DFT results

LaFeGa2 (Cmcm) / r²SCAN / net magnetization 0.00 μB/atom
V3Fe3C (Fd-3m) / r²SCAN / net magnetization 0.66 μB/atom